DFT results

Sr$_{3}$Ga$_{2}$O$_{6}$ (#148) by HSE06 → calculated smallest direct gap 4.46 eV, calculated band gap with SOC 4.44 eV
Nb2W3 (I4/mmm), (110) surface by the study of adsorption in BEEF-vdW (on RPBE's structures) → standard deviation σ$_{BEEF}$ of the binding energy of adsorbed CO 0.21 eV